Simulation summary

Compound; Space group; Method; Remark; Total energy with respect to the P4/ncc structure [meV/atom]
h-WO3; P6/mmm, #191; GGA-PBEsol; doubtful: it includes the strain energy of another functional's geometry; 13.48